compound & system & theory & remark & net charge on the He atom by Bader partitioning [e] & maximum host-atom displacement [Å] & host strain energy [eV] \\
\hline
amorphous GeO2 & one He atom, at one cell's lowest site, centred 3.26 Å from the nearest atom of the undisturbed glass, closest contact He to O 3.26 Å, at rest & r2SCAN+rVV10 & a learned potential made the glass & -0.01 & 0.01 & 0.00 \\